* Al₂GeO₆Sr (C2/c, monoclinic): r2SCAN shifted to the HSE06 gap refractive index in the long-wavelength limit 1.63, high-frequency dielectric constant 2.66, real refractive index (589 nm) 1.65, static electronic birefringence 0.049, Δn at 589 nm 0.050, Abbe coefficient 59
* Cd₂(BO₃)(OH)·H₂O (P1, triclinic): r2SCAN shifted to the HSE06 gap refractive index in the long-wavelength limit 1.70, high-frequency dielectric constant 2.90, real refractive index (589 nm) 1.73, static electronic birefringence 0.059, Δn at 589 nm 0.066, Abbe coefficient 42
* calcium uranium nitride Ca₄UN₄ (C2/m, monoclinic): r2SCAN shifted to the HSE06 gap refractive index in the long-wavelength limit 2.55, high-frequency dielectric constant 6.48, real refractive index (589 nm) 2.64, static electronic birefringence 0.219, Δn at 589 nm 0.376, direct absorption edge (α = 1 μm⁻¹) 1.30 eV
* Cl₄Cs₂I₂Te (I4/mmm, tetragonal): r2SCAN+rVV10 shifted to the HSE06 gap refractive index in the long-wavelength limit 2.23, high-frequency dielectric constant 4.96, real refractive index (589 nm) 2.59, static electronic birefringence 0.449, Δn at 589 nm 0.993, direct absorption edge (α = 1 μm⁻¹) 2.45 eV
* Ba₈O₁₄PtSi₂ (C2/m, monoclinic): r2SCAN shifted to the HSE06 gap refractive index in the long-wavelength limit 1.92, high-frequency dielectric constant 3.67, real refractive index (589 nm) 1.95, static electronic birefringence 0.065, Δn at 589 nm 0.072, Abbe coefficient 35
* RbMnGeBr5 (C2/c): r2SCAN+U+rVV10 shifted to the HSE06 gap refractive index in the long-wavelength limit 2.00, high-frequency dielectric constant 4.02, real refractive index (589 nm) 2.11, static electronic birefringence 0.118, Δn at 589 nm 0.170, Abbe coefficient 11
* alpha-Al₂O₄Sr: r2SCAN shifted to the HSE06 gap refractive index in the long-wavelength limit 1.63, high-frequency dielectric constant 2.65, real refractive index (589 nm) 1.64, static electronic birefringence 0.010, Δn at 589 nm 0.009, Abbe coefficient 61; vs measured: refractive index = 1.649 (at 589 nm, least principal value)
* rubidium lead cobalt fluoride Rb₃Pb₂CoF₉ (P3̄m1, trigonal): r2SCAN+U shifted to the HSE06 gap refractive index in the long-wavelength limit 1.62, high-frequency dielectric constant 2.61, real refractive index (589 nm) 1.64, static electronic birefringence 0.004, Δn at 589 nm 0.004, Abbe coefficient 35